Simulation summary

r2SCAN predicts that PtIn4 (P4/mmm) has an avg. Bader charge (Pt) of -1.31 e and an avg. Bader charge (In) of 0.33 e.
r2SCAN predicts that rhombohedral InTc$_{3}$O$_{12}$ (R3c, No. 161) has an avg. Bader charge (In) of 2.14 e, an avg. Bader charge (Tc) of 2.63 e and an avg. Bader charge (O) of -0.84 e.
r2SCAN predicts that Pd5InP (P4/mmm) has an avg. Bader charge (Pd) of -0.17 e, an avg. Bader charge (In) of 0.83 e and an avg. Bader charge (P) of 0.04 e.
r2SCAN predicts that monoclinic MnV$_{2}$S$_{4}$ (C2/m, No. 12) has an avg. Bader charge (Mn) of 1.27 e, an avg. Bader charge (V) of 1.50 e and an avg. Bader charge (S) of -1.07 e.
r²SCAN+U gives monoclinic CdIn$_{2}$NpCl$_{8}$ (P2/m, No. 10) an avg. Bader charge (Cd) of 1.21 e, an avg. Bader charge (In) of 0.85 e, an avg. Bader charge (Np) of 2.35 e and an avg. Bader charge (Cl) of -0.66 e.
r2SCAN gives tetragonal Pd$_{12}$PtSb$_{3}$ (P4/mmm, No. 123) an avg. Bader charge (Pd) of -0.14 e, an avg. Bader charge (Pt) of -0.31 e and an avg. Bader charge (Sb) of 0.68 e.
r2SCAN gives orthorhombic TiW (Pmmn, No. 59) an avg. Bader charge (Ti) of 1.04 e and an avg. Bader charge (W) of -1.04 e.
r2SCAN gives orthorhombic CrFe$_{3}$B$_{2}$ (Fmm2, No. 42) an avg. Bader charge (Cr) of 0.75 e, an avg. Bader charge (Fe) of 0.26 e and an avg. Bader charge (B) of -0.77 e.